Calculated properties

Ti5Ru4Rh (P4/mmm), (110) surface, 6.5 Å film by r²SCAN -> work function 4.57 eV